## HfNi15Sn4 (P4/mmm)
r²SCAN results
reflectivity (450 nm): 48 %
reflectivity (550 nm): 62 %
reflectivity (633 nm): 68 %
reflectivity (650 nm): 68 %

## Sr₃ZnIn intermetallic (Cmcm, orthorhombic)
r²SCAN results
reflectivity (450 nm): 58 %
reflectivity (550 nm): 56 %
reflectivity (633 nm): 64 %
reflectivity (650 nm): 65 %

## Mg₂ZnGa intermetallic (Amm2, orthorhombic)
r²SCAN results
reflectivity (450 nm): 79 %
reflectivity (550 nm): 74 %
reflectivity (633 nm): 77 %
reflectivity (650 nm): 77 %

## Y₈CoIr₂ intermetallic (C2/m, monoclinic)
r²SCAN results
reflectivity (450 nm): 50 %
reflectivity (550 nm): 52 %
reflectivity (633 nm): 50 %
reflectivity (650 nm): 51 %

## Ba₂InAl intermetallic (Imm2, orthorhombic)
r²SCAN results
reflectivity (450 nm): 45 %
reflectivity (550 nm): 48 %
reflectivity (633 nm): 48 %
reflectivity (650 nm): 48 %

## Y2Ag5Zn5 (Pmmm)
r²SCAN results
reflectivity (450 nm): 40 %
reflectivity (550 nm): 60 %
reflectivity (633 nm): 70 %
reflectivity (650 nm): 71 %

## NbVMo intermetallic (Imma, orthorhombic)
r²SCAN results
reflectivity (450 nm): 61 %
reflectivity (550 nm): 63 %
reflectivity (633 nm): 62 %
reflectivity (650 nm): 62 %

## Ni₂AuIn intermetallic (Fm3̄m, cubic)
r²SCAN results
reflectivity (450 nm): 42 %
reflectivity (550 nm): 43 %
reflectivity (633 nm): 53 %
reflectivity (650 nm): 55 %